{"compound": "trigonal FeCl3", "space_group": "P312, no. 149", "system": "ultrathin sheet, 2 ML", "method": "rev-vdW-DF2", "energy of cleavage [J/m^2]": 0.22}